{"formula": "loss of Br⁻ from GeClBr3 on gas-phase electron attachment to leave neutral GeClBr2", "xc": "PBE0-D3(BJ)//ωB97X-D3(BJ)", "remark": "not checked against measurements", "thermochemical reaction threshold ΔE(0 K) [eV]": -0.20}
{"formula": "Rh(OAc)⁺ + OAc + 2e⁻ channel in electron ionization of gas-phase Rh(OAc)2", "xc": "r²SCAN-D4//ωB97X-D3(BJ)", "remark": "not checked against measurements", "thermochemical reaction threshold ΔE(0 K) [eV]": 11.72}
{"formula": "Fe(CO)2(OH2)⁺ + CO + 2e⁻ channel in electron ionization of gas-phase Fe(CO)3(OH2)", "xc": "PBE0-D3(BJ)//ωB97X-D3(BJ)", "remark": "not checked against measurements", "thermochemical reaction threshold ΔE(0 K) [eV]": 7.50}
{"formula": "HfCl4⁺ + AsH3 + 2e⁻ channel in electron ionization of gas-phase HfCl4(AsH3)", "xc": "ωB97M-V//ωB97X-D3(BJ)", "remark": "not checked against measurements", "thermochemical reaction threshold ΔE(0 K) [eV]": 11.69}
{"formula": "the gas-phase dissociative ionization e⁻ + P(NH2)2 → P(NH2)⁺ + NH2 + 2 e⁻", "xc": "ωB97M-V//ωB97X-D3(BJ)", "remark": "not checked against measurements", "thermochemical reaction threshold ΔE(0 K) [eV]": 10.75}
{"formula": "the gas-phase dissociative electron attachment e⁻ + CF3OCH3 → CF3O⁻ + CH3", "case": "parent molecule: methyl trifluoromethyl ether", "xc": "r²SCAN-D4//ωB97X-D3(BJ)", "remark": "not checked against measurements", "thermochemical reaction threshold ΔE(0 K) [eV]": -0.60}
{"formula": "gas-phase dissociative ionization e⁻ + SiMe3(NHMe) → SiMe3⁺ + NHMe + 2 e⁻", "xc": "ωB97M-V//ωB97X-D3(BJ)", "remark": "not checked against measurements", "thermochemical reaction threshold ΔE(0 K) [eV]": 10.46}
{"formula": "loss of I⁻ from SeI3 on gas-phase electron attachment to leave neutral SeI2", "xc": "PBE0-D3(BJ)//ωB97X-D3(BJ)", "remark": "not checked against measurements", "thermochemical reaction threshold ΔE(0 K) [eV]": -2.38}
{"formula": "gas-phase dissociative ionization e⁻ + SiMe3(NHSiMe3) → SiMe3⁺ + NHSiMe3 + 2 e⁻", "xc": "ωB97M-V//ωB97X-D3(BJ)", "remark": "not checked against measurements", "thermochemical reaction threshold ΔE(0 K) [eV]": 11.08}
{"formula": "dissociative ionization of gaseous WF2Cl3 into WFCl3 + F⁺ + 2 e⁻ by electron impact", "xc": "B2GP-PLYP-D3(BJ)//ωB97X-D3(BJ)", "remark": "not checked against measurements", "thermochemical reaction threshold ΔE(0 K) [eV]": 21.98}
{"formula": "gas-phase dissociative electron attachment e⁻ + TMDSO → CH3SiHOSiH(CH3)2 + CH3⁻", "case": "parent molecule: 1,1,3,3-tetramethyldisiloxane", "xc": "B2GP-PLYP-D3(BJ)//ωB97X-D3(BJ)", "remark": "not checked against measurements", "thermochemical reaction threshold ΔE(0 K) [eV]": 3.92}
{"formula": "the gas-phase dissociative electron attachment e⁻ + MoOFCl → MoOCl + F⁻", "xc": "r²SCAN-D4//ωB97X-D3(BJ)", "remark": "not checked against measurements", "thermochemical reaction threshold ΔE(0 K) [eV]": 2.39}